DFT results

Compound & Space group & Functional & Volume [A^3/atom] \\
\hline
lanthanum tin germanide (La$_5$Sn$_2$Ge) & Pbam, orthorhombic & r2SCAN+rVV10 & 33.0 \\